DFT results

| Compound | Space group | Case | Theory | Remark | Result |
|---|---|---|---|---|---|
| hexagonal V5P3 | P63/mcm, No. 193 | C at the P position, substituted fraction x = 1/12 | r²SCAN | - | ΔE_sub 2.05 eV |
| double perovskite Ba2CoReO6 | - | - | TASK | not the ground state; doubtful | largest on-site spin moment 2.603 Bohr magnetons |
| Nb3SiN | Cmcm | (110) surface, 12.5 Å film | optB88-vdW | - | average DOS within approximately ±0.2 eV of the Fermi level 0.644 states/eV per atom |
| SrTa4O11 | P6322 | - | GGA-PBEsol | - | calculated largest energy gap near the Fermi level 3.603 eV; calculated E_gap (HOMO-LUMO) 3.603 eV |
| α-PbO2(010) surface | Pbcn, No. 60 | film 14.8 angstroms in thickness | r2SCAN+rVV10 | - | IP 7.65 eV |
| monoclinic Zn2CdHgTeSe3 | Cm, No. 8 | - | HSE | - | ΔE_mix vs. I-42m Zn2CdHgSe4 and I-42m Zn2CdHgTe4 9.693 meV/atom |
| orthorhombic KNi2TeSe | Cmcm, No. 63 | - | HSE | - | cell volume per atom 22.1 A^3/atom |
| orthorhombic Mg2Ir2Al | Immm, No. 71 | neutral vacant Ir site, supercell size: 30 atoms, reference: pure elements | GGA-PBEsol | - | energy of formation 1.62 eV |